DFT results

crystal	case	method	remark	Bader charge of Sb in the initial state of the migration [e]	net spin moment at the initial site of the migration path [Bohr magnetons]	minimum Sb–neighbour separation at the beginning of the migration path [angstrom]	network deformation energy of the glass in the initial configuration of the diffusion hop [eV]
interstitial Sb in amorphous AlN	charge q = +1, average of all cells	r²SCAN	a learned potential made the glass	0.30	0.0	2.12	3.40